First-principles data

r2SCAN run on BaMg₂AgGa (space group I4mm) finished: unit cell dimension a = 4.771 angstrom, length of lattice vector c = 11.54 angstrom
r2SCAN run on SrCa₂Zn₃ (space group P4/mmm) finished: unit cell dimension a = 3.734 angstrom, length of lattice vector c = 11.17 angstrom, density = 3.882 g/cm³, mean distance to the closest neighbouring atom = 3.190 angstrom, min. internuclear distance = 3.147 angstrom
r2SCAN run on Mg₂C (space group Fm-3m), rhodium substituting for magnesium, 6.25% Rh-doped finished: unit cell dimension a = 5.441 angstrom, average of the 4 shortest interatomic distances from the doping site = 2.259 angstrom, ΔV/V (per-atom volumes) = 0.742 %
r2SCAN run on Ti2NbTa2C5 (space group R-3m), Hf substituting for Ti, 1 in 8 finished: unit cell dimension a = 3.136 angstrom, length of lattice vector c = 38.38 angstrom, average of the 6 shortest interatomic distances from the doping site = 2.249 angstrom, ΔV/V (per-atom volumes) = 1.085 %
r2SCAN run on infinite-layer SrCuO₂, molybdenum substituting for strontium, on 1 of 8 sublattice sites finished: unit cell dimension a = 3.915 angstrom, length of lattice vector c = 3.331 angstrom, average of the 8 shortest interatomic distances from the doping site = 2.240 angstrom, ΔV/V (per-atom volumes) = -2.924 %
r2SCAN run on Zn₆S₅Se (space group Cm), chlorine substituting for sulfur (site 3 of 5), on 1 of 15 sublattice sites finished: unit cell dimension a = 6.705 angstrom, b lattice parameter = 3.872 angstrom, length of lattice vector c = 19.11 angstrom, average of the 4 shortest interatomic distances from the doping site = 2.562 angstrom, ΔV/V (per-atom volumes) = 2.231 %
r2SCAN run on Sc₁₀Ge₄N₃ (space group I4/mmm) finished: unit cell dimension a = 4.313 angstrom, length of lattice vector c = 31.46 angstrom
r2SCAN run on MgGa (space group P-6m2), indium substituting for gallium, on 1 of 18 sublattice sites finished: unit cell dimension a = 3.201 angstrom, length of lattice vector c = 4.425 angstrom, average of the 12 shortest interatomic distances from the doping site = 3.138 angstrom, ΔV/V (per-atom volumes) = 1.425 %
r2SCAN run on Ge₅Si (space group C2), indium substituting for germanium (site 4 of 6), on 1 of 40 sublattice sites finished: unit cell dimension a = 8.377 angstrom, b lattice parameter = 8.367 angstrom, length of lattice vector c = 7.056 angstrom, average of the 4 shortest interatomic distances from the doping site = 2.653 angstrom, ΔV/V (per-atom volumes) = 0.940 %
r2SCAN run on Sr2PbO4-type Cd₂SnO₄, chromium substituting for tin, on 1 of 4 sublattice sites finished: unit cell dimension a = 5.554 angstrom, b lattice parameter = 9.873 angstrom, length of lattice vector c = 3.167 angstrom, average of the 6 shortest interatomic distances from the doping site = 1.962 angstrom, ΔV/V (per-atom volumes) = -2.221 %
PBEsol run on stishovite (SiO₂) (space group P4₂/mnm) finished: unit cell dimension a = 4.194 angstrom, length of lattice vector c = 2.683 angstrom, density = 4.228 g/cm³, mean distance to the closest neighbouring atom = 1.768 angstrom, average distance between Si and its 6 nearest neighbours = 1.783 angstrom [experiment: a = 4.18 Å (stishovite, 296 K, X-ray diffraction), density = 4.28 g/cm³ (stishovite, calculated from X-ray cell)]
r2SCAN run on W4CoCuAl10 (space group P4/mmm) finished: unit cell dimension a = 3.757 angstrom, length of lattice vector c = 16.38 angstrom